Computed values

Formula & Symmetry & Case & Functional & Result \\
\hline
Ga4Al3Sb4As3 & Imm2 & - & PBEsol & Voigt–Reuss–Hill shear modulus 33.58 GPa; aggregate Young's modulus Y (VRH) 84.57 GPa; VRH Poisson's ratio 0.259; empirically estimated Vickers hardness 5.070 GPa; aggregate compressional wave velocity V_P 4.614 km/s \\
MnLi2SiTe4 & I-42m & - & PBEsol & Voigt–Reuss–Hill shear modulus 9.37 GPa; aggregate Young's modulus Y (VRH) 25.53 GPa; c11 43.52 GPa; c12 32.24 GPa; c13 23.24 GPa; c33 37.69 GPa \\
La2CuP2O & C2/m & - & MACE-MPA-0 (machine-learned potential) & Voigt–Reuss–Hill shear modulus 45.28 GPa; aggregate Young's modulus Y (VRH) 116.2 GPa; VRH Poisson's ratio 0.283; aggregate compressional wave velocity V_P 5.079 km/s; shear sound speed (polycrystalline) 2.796 km/s; Θ_D (elastic) 341.6 K \\
Rh7Co & I4/mmm & - & MACE-MPA-0 (machine-learned potential) & Voigt–Reuss–Hill shear modulus 146.6 GPa; aggregate Young's modulus Y (VRH) 373.5 GPa; VRH Poisson's ratio 0.274; aggregate compressional wave velocity V_P 6.373 km/s; shear sound speed (polycrystalline) 3.553 km/s; Θ_D (elastic) 489.5 K \\
Cu2ZnGeSe3Te & Cm & - & SevenNet-l3i5 (machine-learned potential) & Voigt–Reuss–Hill shear modulus 19.68 GPa; aggregate Young's modulus Y (VRH) 52.99 GPa; VRH Poisson's ratio 0.346; aggregate compressional wave velocity V_P 3.904 km/s; shear sound speed (polycrystalline) 1.894 km/s; Θ_D (elastic) 220.2 K \\
La2Ir3CuZn4 & P-4m2 & - & PET-OMat-S (machine-learned potential) & Voigt–Reuss–Hill shear modulus 22.72 GPa; aggregate Young's modulus Y (VRH) 63.66 GPa; c11 137.0 GPa; c12 82.26 GPa; c13 96.93 GPa; c33 142.5 GPa \\
GaAl4BP6 & P3m1 & at the lattice parameters of GaAl4BAs6 & PET-OMAD-S (machine-learned potential) & Voigt–Reuss–Hill shear modulus 40.88 GPa; aggregate Young's modulus Y (VRH) 96.51 GPa; c11 101.9 GPa; c12 27.72 GPa; c13 16.02 GPa; c33 130.4 GPa \\
Cd7Cu & Fmmm & on the lattice of Ag7Cu & PET-OMat-S (machine-learned potential) & Voigt–Reuss–Hill shear modulus 18.01 GPa; aggregate Young's modulus Y (VRH) 51.80 GPa; VRH Poisson's ratio 0.438; aggregate compressional wave velocity V_P 3.988 km/s; shear sound speed (polycrystalline) 1.322 km/s; Θ_D (elastic) 173.7 K \\
Y2CN2O2 & P63/mmc & - & MACE-MPA-0 (machine-learned potential) & Voigt–Reuss–Hill shear modulus 38.93 GPa; aggregate Young's modulus Y (VRH) 105.4 GPa; c11 165.7 GPa; c12 93.83 GPa; c13 80.60 GPa; c33 248.4 GPa \\
VPdSi & Pnma & - & MACE-MPA-0 (machine-learned potential) & Voigt–Reuss–Hill shear modulus 79.29 GPa; aggregate Young's modulus Y (VRH) 208.2 GPa; VRH Poisson's ratio 0.313; aggregate compressional wave velocity V_P 6.256 km/s; shear sound speed (polycrystalline) 3.264 km/s; Θ_D (elastic) 453.4 K \\
AlGa3Sn4O14 & P1 & - & SevenNet-0 (machine-learned potential) & Voigt–Reuss–Hill shear modulus 36.79 GPa; aggregate Young's modulus Y (VRH) 97.57 GPa; VRH Poisson's ratio 0.326; aggregate compressional wave velocity V_P 5.319 km/s; shear sound speed (polycrystalline) 2.701 km/s; Θ_D (elastic) 374.0 K \\
Fe3MnNi8 & C2/m & - & MEAM (force field) & Voigt–Reuss–Hill shear modulus 80.62 GPa; aggregate Young's modulus Y (VRH) 210.3 GPa; VRH Poisson's ratio 0.304; aggregate compressional wave velocity V_P 5.826 km/s; shear sound speed (polycrystalline) 3.091 km/s; Θ_D (elastic) 457.6 K \\
CaSbO3 & C2/m & on the lattice of SrSbO3 & r²SCAN & Voigt–Reuss–Hill shear modulus 41.73 GPa; aggregate Young's modulus Y (VRH) 111.2 GPa; VRH Poisson's ratio 0.333; aggregate compressional wave velocity V_P 5.850 km/s; shear sound speed (polycrystalline) 2.929 km/s \\
SnPb5Se5Te & P3m1 & - & PET-MAD-S 1.6 (machine-learned potential) & Voigt–Reuss–Hill shear modulus 22.12 GPa; aggregate Young's modulus Y (VRH) 57.16 GPa; c11 73.69 GPa; c12 25.83 GPa; c13 37.40 GPa; c33 63.17 GPa \\
Fe2NiPd & P4/mmm & - & SevenNet-0 (machine-learned potential) & Voigt–Reuss–Hill shear modulus 38.96 GPa; aggregate Young's modulus Y (VRH) 105.8 GPa; c11 133.9 GPa; c12 129.3 GPa; c13 88.71 GPa; c33 241.1 GPa \\
CGe13Si2 & P3m1 & - & PET-OMAD-S (machine-learned potential) & Voigt–Reuss–Hill shear modulus 42.39 GPa; aggregate Young's modulus Y (VRH) 106.5 GPa; c11 129.9 GPa; c12 47.63 GPa; c13 35.78 GPa; c33 158.0 GPa \\
Ti4PbSiN2 & P-6m2 & - & PET-OMat-S (machine-learned potential) & Voigt–Reuss–Hill shear modulus 72.46 GPa; aggregate Young's modulus Y (VRH) 186.8 GPa; c11 227.2 GPa; c12 89.63 GPa; c13 111.4 GPa; c33 256.3 GPa \\
CaScSn6 & P4/mmm & - & PET-OMat-S (machine-learned potential) & Voigt–Reuss–Hill shear modulus 15.00 GPa; aggregate Young's modulus Y (VRH) 40.77 GPa; c11 67.24 GPa; c12 36.43 GPa; c13 37.83 GPa; c33 74.42 GPa \\
NbV4Ni & F-43m & - & PET-OMat-S (machine-learned potential) & Voigt–Reuss–Hill shear modulus 37.09 GPa; aggregate Young's modulus Y (VRH) 103.4 GPa; c11 198.8 GPa; c12 144.8 GPa; c44 45.91 GPa; VRH Poisson's ratio 0.394 \\
MgLaAgGa2 & I-4m2 & - & PET-MAD-S 1.6 (machine-learned potential) & Voigt–Reuss–Hill shear modulus 27.80 GPa; aggregate Young's modulus Y (VRH) 73.31 GPa; c11 92.59 GPa; c12 61.25 GPa; c13 52.03 GPa; c33 91.04 GPa \\
RbPuCO5 & P63/mmc & - & PBEsol & Voigt–Reuss–Hill shear modulus 23.02 GPa; aggregate Young's modulus Y (VRH) 55.76 GPa; c11 120.5 GPa; c12 43.71 GPa; c13 14.07 GPa; c33 19.88 GPa \\
Cs2TlAlCl6 & Fm-3m & - & r²SCAN & Voigt–Reuss–Hill shear modulus 9.41 GPa; aggregate Young's modulus Y (VRH) 24.86 GPa; c11 48.42 GPa; c12 10.64 GPa; c44 5.66 GPa \\
CaTa2O6 & P4/mmm & at the lattice parameters of SrTa2O6 & MACE-MPA-0 (machine-learned potential) & Voigt–Reuss–Hill shear modulus 85.85 GPa; aggregate Young's modulus Y (VRH) 221.7 GPa; c11 355.2 GPa; c12 63.33 GPa; c13 97.84 GPa; c33 364.1 GPa \\
TiMo2Cu & P4mm & - & PET-OMat-S (machine-learned potential) & Voigt–Reuss–Hill shear modulus 72.35 GPa; aggregate Young's modulus Y (VRH) 191.0 GPa; c11 289.4 GPa; c12 131.2 GPa; c13 130.2 GPa; c33 235.5 GPa \\